CaRhN (P4/mmm), (110) surface, 5.0 Å film | HSE06 hybrid DFT | E_vac − EF 3.46 eV